At the DFT-HSE06 level, the Ga-H pair (Ga_Al–Hᵢ) in alpha-Al₂O₃ (R3̄c, #167) (net magnetization 0 μB (q = +1), 1 μB (q = 0), metastable geometry for q = 0) (remark: one charge is never the lowest (negative U)) shows a (+/0) defect level above the top of the valence band of 6.92 eV and a (+/0) defect level below the bottom of the conduction band of 1.19 eV. At the HSE06 ΔSCF on r2SCAN+rVV10 geometries level, an O atom (bonded to H and C; donating an H bond to O) of intact adsorbed acetylacetone (enol) on clean In₀.₅Ga₀.₅As(110) (adsorption density 0.69 nm⁻²) (remark: not checked against measurements; the alloy is an ordered stand-in; less sure, as electrons probably drifted into a level that the hole pulls down) shows an O 1s XPS binding-energy shift w.r.t. O bonded to H and C in gas-phase 2,4-pentanedione (Hacac) of -0.10 eV. According to DFT-r2SCAN, the Ge-vacancy pair (Ge_Y–V_O) in bixbyite Y₂O₃ (charge +1, on the Y site with 6 O at 2.25 to 2.33 Å, atom: O with 1 Ge at 1.92 Å and 3 Y at 2.34 to 2.41 Å, 1.9 Å from the defect) has a ground-state q_Bader(O) of -1.42 e and a change in O Bader charge relative to the perfect crystal of 0.05 e. According to PBEsol (partly with r2SCAN force constants) + T-matrix and Boltzmann transport, interstitial Ti in zinc-blende BP (F-43m) (charge +1, 3 unpaired electrons, no free-carrier scattering, 1e20 defects/cm³) (remark: the same calculation in r2SCAN missed its lab check on dopants that give free carriers; leaves out scattering by the defect's spin or reorientation) has a κL (300 K, massless defect, IFC perturbation only) of 261 W/mK.